Simulation summary

G0W0@ωB97X-D3(BJ)//ωB97X-D3(BJ) predicts that gaseous Ta(NtBu)Br3 (name: tribromo(tert-butylimido)tantalum) (remark: not checked against measurements) has a binding energy of occupied level 13, counted from the highest, with levels of like energy grouped of 18.1 eV, a binding energy of occupied level 14, counted from the highest, with levels of like energy grouped of 22.6 eV, a binding energy of occupied level 15, counted from the highest, with levels of like energy grouped of 23.2 eV, a binding energy of occupied level 16, counted from the highest, with levels of like energy grouped of 23.7 eV and a binding energy of occupied level 17, counted from the highest, with levels of like energy grouped of 27.0 eV.

r2SCAN-D4//ωB97X-D3(BJ) gives gaseous MgCp(NHtBu) (name: (tert-butylamido)(cyclopentadienyl)magnesium) (remark: not checked against measurements; the ion is at best metastable) an EA_ad of 0.07 eV and a vertical electron detachment energy of the anion of 0.67 eV.

rev-vdW-DF2 gives the reaction H2O2* → OOH* + H* on Ir(111) precovered with 1.9 (MeCp) per nm² (1.61 nm² cell) (remark: this method missed its lab check on clean surfaces' barriers; the clean surface's cell may differ in width) a ΔΔE_TS (covered − clean, each vs. gas phase) of -0.18 eV.

r²SCAN predicts that an O atom (bonded to 1 In, 1 Ga and 1 Zn; 2.84 Å from the defect) at interstitial H (charge -1; as a hydroxyl; nearest metals Zn at 2.4 Å, Ga at 2.4 Å, Zn at 2.4 Å, Zn at 2.7 Å and Ga at 3.1 Å) in amorphous In-Ga-Zn oxide (In:Ga:Zn = 2:1:3) (remark: such values missed their lab check; a learned potential made the glass; it may ionize in a larger cell; metals trap two of the electrons, and in HSE06 such forms are almost never as stable as charge +1) has a nuclear quadrupole coupling constant C_Q of ¹⁷O of 5.11 MHz and a η_Q of 0.53.

r²SCAN predicts that an O atom (bonded to 2 In, 1 Ga and 1 Zn; to 1 In, 1 Ga and 1 Zn without the defect; 3.81 Å from the defect) at an O vacancy holding one H (charge -1; as H on metal; the missing O was bonded to 1 In, 1 Ga and 1 Zn; nearest metals Zn at 2.2 Å, Ga at 2.2 Å, In at 2.5 Å, Ga at 2.8 Å and Zn at 3.1 Å) in amorphous In-Ga-Zn oxide (In:Ga:Zn = 1:4:1) (remark: not checked against measurements; a learned potential made the glass; it may ionize in a larger cell; metals trap two of the electrons, and in HSE06 such forms are almost never as stable as charge +1; without the cell's charged background, about 0.2 eV higher per unit of positive charge; with the core hole its sign may differ) has a ΔE_B(O 1s, initial state) with respect to the pristine-film O average of -0.28 eV and an initial-state ΔBE(O 1s) vs. the same atom without the defect of -0.27 eV.

binary-encounter-Bethe (BEB) theory on G0W0 levels//ωB97X-D3(BJ) predicts that gaseous TiBr2 (name: titanium dibromide) (remark: not checked against measurements) has an electron-impact TICS at 10 eV of 0.0883 Å², an electron-impact TICS at 12 eV of 0.896 Å², an electron-impact TICS at 15 eV of 3.35 Å², an electron-impact TICS at 20 eV of 6.57 Å², an electron-impact TICS at 30 eV of 10.2 Å² and an electron-impact TICS at 50 eV of 12.5 Å².

DD-PBE0 on HSE06 geometries predicts that the complex formed by a carbon-on-aluminum substitution and a magnesium-on-aluminum substitution (C_Al–Mg_Al) in α-Al2O3 (charge +3, spin 3/2, about C1 symmetry, nucleus: Mg with 6 O at 1.94 to 2.11 Å, part of the defect, 3.57 Å from the atom with the most spin) (remark: the ground state is unsure) has a ²⁵Mg nuclear quadrupole coupling constant of 10.7 MHz and a Voronoi atomic spin population ρ of 0.000 electrons.

PBEsol on rescaled r2SCAN geometries gives cleavage along the (100) plane of BeSe (F-43m) (complementary Se- and Be-terminated surfaces, initial interplanar distance 1.29 Å at the cleavage plane) (remark: not checked against measurements; may depend on the slab's thickness) a relaxed cleavage energy (sum over both faces, 1×1 cell) of 5.01 J/m^2 and an unrelaxed work of separation (both surfaces combined) of 5.08 J/m^2.

HSE06 on r2SCAN geometries gives an O atom (bonded to 3 In; 3.23 Å from the defect) at an O vacancy holding one H (charge -1; as H on metal; the missing O was bonded to 4 In; nearest metals In at 1.7 Å, In at 1.9 Å, In at 2.6 Å, In at 2.6 Å and In at 4.0 Å) in a-InGaZnO (In:Ga:Zn = 10:1:1) (remark: such values missed their lab check; a learned potential made the glass; it may ionize in a larger cell; metals trap two of the electrons, and in HSE06 such forms are almost never as stable as charge +1) a nuclear quadrupole coupling constant C_Q of ¹⁷O of 5.75 MHz.

HSE06 predicts that an extra oxygen atom in an interstitial position near the SiO2/SiC(11-20) boundary (4H polytype) (site in a-SiO2 at 0.6 Å from interface no. 1, coordinated by 2 Si in the +2 state and by 2 Si in the -2 state) (remark: one site in one model; its rebonding leaves an atom further out short of a bond; the defect moves or rebonds away from this site; its depth differs with its charge; this method missed its lab check) has an effective correlation energy U (negative for negative-U behavior), charge state 0 of 2.05 eV.

B3LYP-D4/C-PCM gives the second transition structure along the aqueous pathway for H3O⁺-assisted Sc–O scission by HF in Sc2O3 modeled as a Sc(OH)2(H2O)-OSc(OH)2(H2O) cluster (3 further explicit waters, etchant at 1 mol/L, its parts already together, a path on which the metal first binds the new group; at this point: Sc-O breaks) a Sc–O distance to the leaving group of 2.918 Å and an imaginary frequency magnitude of 96 cm⁻¹.

r2SCAN+rVV10 gives the band of the Rh-C stretch of CH2 bonded to C and Rh (one mode per cell) at the reacting site after the step ZnEt2 → ZnEt* + Et* on pristine Rh(111) slab (cell area 1.0 nm²) (remark: such values missed their lab check in r2SCAN+rVV10; the product may have lower forms) a harmonic frequency ω of 466 cm⁻¹ and a harmonic vibrational frequency upon H-to-D isotopic substitution of 424 cm⁻¹.

HSE06 at r2SCAN's lattice predicts that Ti on Mg's site next to interstitial H in MgO (Fm-3m) (charge 0, C3v symmetry, local vibrational mode: the highest of 2, mainly a stretch of Ti-H) has a harmonic frequency ω of 2053 cm⁻¹.

r²SCAN predicts that Si at the Σ7 (321)[-111] symmetric tilt grain boundary in fcc Cu (substituting on the most compressed Cu site, one solute atom per 0.96 nm²) (remark: this method missed its lab check) has an E_seg relative to a substitutional site in bulk Cu (negative if bound) of -0.39 eV.

r2SCAN on HSE06 geometries predicts that the complex formed by a beryllium-on-aluminum substitution and a zinc-on-aluminum substitution (Be_Al–Zn_Al) in w-AlN (charge -1, spin 1/2, about Cs symmetry, nucleus: N with 1 Be at 1.84 Å and 3 Al at 1.87 Å, 2.78 Å from the atom with the most spin) has a ¹⁴N nuclear quadrupole coupling constant of 0.80 MHz and a Voronoi atomic spin population ρ of 0.098 electrons.

DD-r2SCAN + one-dimensional multiphonon theory with HSE06 coupling gives a chromium-on-titanium substitution (Cr_Ti) in antiferrodistortive TiSrO3 (M_tot = 1 μ_B at q = +1, M_tot = 2 μ_B at q = 0) (remark: the carrier changes its orbital on the way; depends on the cell's size; may include a distortion of the host itself; from an extrapolated curve; such values missed their lab check badly, and real capture can be far faster) a hole capture cross-section σ_p at 300 K via direct multiphonon emission, defect charge q = 0 before capture of 8.8e-15 cm².